crystal & space group & system & theory & remark & result \\
\hline
fluorine-passivated α-Al$_{2}$O$_{3}$(0001) with 15.3 fluorine atoms per nm² & - & ligand transfer F* + CCl4 → Cl* + CFCl3, which hands Cl to a top Al atom (originally bonded to 3 O and 3 F), 1.37 nm² surface cell & HSE06-D3(BJ)//r2SCAN+rVV10 & r2SCAN+rVV10 missed its lab check on barriers; a lower path may exist; a surface atom is also pulled from its site; its electronic state is in doubt & barrier for the reverse step, starting from the adsorbed products 0.47 eV \\
Re & P6$_{3}$/mmc, no. 194 & C$_{\mathrm{i}}$ migration & r²SCAN & this method missed its lab check on diffusivities & activation barrier for 3D migration neglecting zero-point vibrational energy 2.87 eV; migration energy for three-dimensional diffusion including zero-point energy 2.82 eV \\
gas-phase ligand exchange In(CH3)3 + Al(N(CH3)2)3 → In(N(CH3)2)(CH3)2 + Al(N(CH3)2)2(CH3) & - & - & collision-limit rate theory on PBE0-D3(BJ)//ωB97X-D3(BJ) & not checked against measurements; no saddle was found, and the real rate may be far lower; the pair may be trapped as a complex & common logarithm of an upper bound on the second-order rate coefficient in cm³ molecule⁻¹ s⁻¹ at 100 °C in the infinite-pressure limit -14.0; common logarithm of an upper bound on the second-order rate coefficient in cm³ molecule⁻¹ s⁻¹ at 200 °C in the infinite-pressure limit -12.9; common logarithm of an upper bound on the second-order rate coefficient in cm³ molecule⁻¹ s⁻¹ at 300 °C in the infinite-pressure limit -12.2; common logarithm of an upper bound on the second-order rate coefficient in cm³ molecule⁻¹ s⁻¹ at 400 °C in the infinite-pressure limit -11.7 \\
amorphous In-Ga-Zn oxide (In:Ga:Zn = 2:1:2) & - & O atom (bonded to 1 In and 3 Zn; 3.74 Å from the defect) at an O vacancy (charge +2; the missing O was bonded to 1 In, 1 Ga and 1 Zn; nearest metals Ga at 1.9 Å, Zn at 2.0 Å, In at 2.6 Å, Ga at 3.3 Å and Ga at 3.3 Å) & r²SCAN & such values missed their lab check; a learned potential made the glass; includes a lasting rearrangement of the glass & ¹⁷O NMR quadrupolar coupling parameter C_Q 2.08 MHz; quadrupole asymmetry parameter η 0.62 \\
Cu(100) surface carrying 23.7 adsorbed fluorine atoms per nm², with no termination before adsorption & - & reaction HF(g) → F(surface) + 1/2 H2(g), 1.01 nm² surface cell & r2SCAN+rVV10 & this method missed its lab check; a rebuilt layer, which a real surface needn't reach & avg. reaction energy, zero to current coverage -0.09 eV \\
Pd at the Cu(111)/B1-TaN(111) CSL interface (Ta termination) & - & substitution at the most compressed Cu site, coverage one solute per 0.72 nm², 13 and 9 surface cells matched, relative rotation 13.9°, TaN strained -2.3% and -2.3% & r²SCAN & not checked against measurements; an idealized interface, with no sites tried inside the TaN; the partner has distorted; the solute relaxes over 1 Å off that site & segregation energy relative to a substitutional site in bulk Cu (negative = favorable segregation) 0.31 eV \\
In_i near the a-Al$_{2}$O$_{3}$/a-InGa$_{3}$Zn$_{2}$O$_{8}$ interface & - & 4.9 Å into the amorphous Al2O3 from interface 2, bonded to 5 O at charge +3, bonded to 2 O at charge +1, Fermi level at the VBM of amorphous InGa3Zn2O8, against tetragonal In & r²SCAN & one site in one model; includes a wider rearrangement of the stack; the defect moves or rebonds away from this site; not checked against measurements & E$_{form}$(q = +3) -4.86 eV; E$_{form}$(q = +2) -2.58 eV; E$_{form}$(q = +1) -0.49 eV \\
GaN(0001) with its top Ga layer fully capped by NH$_{2}$ and NH$_{3}$ in a 3:1 ratio & - & O atom (in C2H3O2, which has no bond to the surface; bonded to C; accepting 2 H bonds from N; one of 2 alike) of reacted acetic acid (split into C2H3O2 (with no bond to the surface) and H (on N)), at a coverage of 0.95/nm² & PBEsol ΔSCF on r2SCAN+rVV10 geometries & not checked against measurements; the slab has an unscreened polarization field; other products may be lower & O 1s binding energy minus that of O bonded to C in gaseous AcOH -3.39 eV \\
diamond cubic Si & Fd-3m & interstitial Co, charge 0, spin 1/2, about D3d symmetry, nucleus: Si with 4 Si at 2.36 Å, 5.88 Å from the atom with the most spin, mean of 2 alike & HSE & not HSE06's ground state & spin-up minus spin-down electron count in the atom's Voronoi cell 0.002 electrons; net p-electron spin within the atom's projector augmented-wave sphere 0.001 electrons \\
TaF$_{5}$* → TaF$_{4}$* + F* on H-precovered, Si-terminated TaSi$_{2}$(10$\bar{1}$2) (13.8 H/nm²) & - & surface cell area 1.53 nm² & harmonic transition-state theory on RPBE//rev-vdW-DF2 & the layer rearranges into a higher form than its reference, and a lower one may exist; may be too fast, as any rise to the separated fragments isn't counted & log10(k$_{1}$/s⁻¹), forward step, T = 200 °C -0.5; log10(k$_{1}$/s⁻¹), forward step, T = 300 °C 1.7; log10(k$_{1}$/s⁻¹), forward step, T = 400 °C 3.2; log10 of the reactive sticking coefficient at 300 °C, neglecting site blocking by the layer -14.9 \\
one adsorbed Sn atom on an Zr(0001) substrate & - & - & r2SCAN+rVV10 & this method missed its lab check on barriers; the slab's magnetism may be an artefact & minimum activation energy for surface diffusion by hopping 0.128 eV \\
gas-phase reaction MoH2Cp2 + SiCl(OSiH3)3 → MoHCp2Cl + SiH(OSiH3)3 & - & second reactant: a molecular model of a chloride; surface modeled: silica & ωB97X-D3(BJ) & - & S(products) − S(reactants) at 298 K and 1 bar -7.7 J/(mol K); ZPE correction to ΔH$_{rxn}$ 4.6 kJ mol⁻¹ \\
the reaction HCOOH* → CHOH* + O* on Rh(211) precovered with 1.7 (MeCp) per nm² & - & 1.78 nm² cell & harmonic transition-state theory on RPBE//rev-vdW-DF2 & the layer has a lower arrangement that the search missed & log10(k$_{1}$/s⁻¹), forward step, T = 200 °C 1.0; log10(k$_{1}$/s⁻¹), forward step, T = 300 °C 2.9; log10(k$_{1}$/s⁻¹), forward step, T = 400 °C 4.2; base-10 logarithm of the per-site reverse rate constant in s⁻¹ at 300 °C and unit coverages 2.6 \\
beta-Ga$_{2}$O$_{3}$ & C2/m, no. 12 & Mo$_{\mathrm{Ga}}$ defect, Ga site surrounded by 4 O atoms averaging 1.84 Å away, m$_{tot}$(q = +3) = 0 μB, m$_{tot}$(q = +2) = 1 μB, q = +2 not in its ground-state configuration & r²SCAN & such energies were too low in their lab check & vertical emission energy for radiative electron capture at charge state +3 0.81 eV \\
surface-fluorinated ($\bar{1}$11)-oriented monoclinic HfO$_{2}$ (fluorine areal density 18.3 nm⁻²) & - & C atom (bonded to H, O and 2 C) of intact adsorbed AlMe2(OiPr), at a coverage of 0.76/nm² & HSE06 ΔSCF on r2SCAN+rVV10 geometries & its lab check passed, but had no case like this; the surface is metastable, as it has a lower form; a bond of the surface opens & C 1s binding energy (referenced to the vacuum level of the adsorbate-free surface, calibrated to one measured line) 293.96 eV \\
O vacancy near the interface of SiO$_{2}$ on the polar faces of 4H-SiC & - & 5.2 Å into the amorphous SiO2 from interface 1, the Si face, (0001), of 4H-SiC against SiO2, total charge 0, reaction: Si-Si + a free H atom → Si• + H-Si, or a bridge of H & r2SCAN+rVV10 & one path at one site in one model; the start is hardly a minimum; the climb out of an intermediate well exceeds this barrier; more than one step, with one saddle converged; not checked against measurements & E$_{a}$,fwd 0.03 eV \\
a-InGaO (In:Ga = 3:1) & - & In atom (bonded to 6 O and 1 H; to 6 O without the defect; 2.37 Å from the defect) at interstitial H (charge -1; as H on metal; nearest metals Ga at 1.6 Å, In at 2.4 Å, In at 3.1 Å, In at 3.3 Å and Ga at 3.6 Å) & HSE06 on r2SCAN geometries & such values missed their lab check, which had only other elements; a learned potential made the glass; usually not the lowest form at this charge; includes a lasting rearrangement of the glass & ¹¹⁵In NQCC (C_Q) -297 MHz \\
thermal ALD of MoSi2 on Si-terminated tetragonal MoSi2(112) from MoH2Cp2, then SiH4, then H2 & - & doses: 10 Pa for 2 s then 100 Pa for 10 s then 100 Pa for 10 s, with 5 s purges & a mean-field microkinetic model on r2SCAN+rVV10//rev-vdW-DF2 (worse than guessing on published processes) & this model missed its lab check; growth from the precursor alone may be false; the model has no sink for the precursor's carbon, so any that stays limits growth; saturation is unsure, as dense layers rebuild the surface; no growth of MoSi2; that may be false, as this functional puts deposition too far uphill & net Mo GPC at 200 °C 0.00 atoms/nm²; net Si GPC at 200 °C 0.00 atoms/nm² \\
Ru1 Si1 & Pm$\bar{3}$m, no. 221 & Mo$_{\mathrm{Ru}}$ defect, Δμ$_{i}$ ≤ 0 and vacancy E$_{f}$ ≥ 0 as the only bounds on the rich limits, no limits from other compounds & r²SCAN & not checked against measurements; may not be converged with the cell's size & solution energy of Mo under Ru-rich conditions, relative to bulk Mo -0.26 eV; solution energy of Mo under Si-rich conditions, relative to bulk Mo -0.53 eV \\
N1 Ta1 & P$\bar{6}$2m, no. 189 & Br$_{\mathrm{i}}$ migration, resting state: Br_N + kicked-out N & PBEsol on rescaled r2SCAN geometries & not checked against measurements; the small cell strains the interstitial, raising its energy; the small cell strains the saddle, raising its energy; a lower path may have been missed & activation barrier for 3D migration neglecting zero-point vibrational energy 4.73 eV; 3D diffusion barrier with r2SCAN zero-point correction 4.72 eV \\
W vacancy (V_W) close to the interface between amorphous HfO$_{2}$ and the underlying monolayer WSe$_{2}$ & - & 3.2 Å deep in single-layer WSe$_{2}$ (interface 1), Se-coordinated site, CN = 6 & TASK & one site in one model; the carrier is trapped on other atoms nearby; not converged with the cell's size; a broken-symmetry spin state; the same calculation in HSE06 missed its lab check & energy separation from the monolayer WSe$_{2}$ VBM up to the (-2/-4) transition level 1.07 eV \\
interfacial diffusion of C at the Mo(110)/Ru(0001) coincidence interface & - & near-coincidence match 15:16, rotated through 24.7°, Ru layer strained in plane by 3% and 0.9% & RPBE & the same calculation in r2SCAN missed its lab check; an idealized interface & segregation energy, E$_{seg}$, with respect to the most stable bulk site in Mo (negative for attraction) -1.07 eV \\
Br/InP(110) with 4.1 Br atoms nm⁻² adsorbed on the originally clean surface & - & 1.47 nm² surface cell & r2SCAN+rVV10 & a rebuilt layer, which a real surface needn't reach; from a provisional projection & ⟨ICOHP⟩ of intact In–P back bonds, before modification, surface In sites taking up 1 added Br -4.62 eV; ⟨ICOHP⟩ of intact In–P backbonds, after modification, surface In with 1 added Br -4.21 eV \\
reaction Ir(EtCp)(cod)* + O* → Ir(EtCp)* + cyclo[CH(O)CH2CH2CHCHCH2CH2CH]* on Ir(111) precovered with 5.0 O per nm² & - & 1.61 nm² cell, cod: 1,5-cyclooctadiene & RPBE//rev-vdW-DF2 & DFT didn't follow the whole path & activation energy E$_{a}$ (reference: reactants adsorbed separately) 2.47 eV \\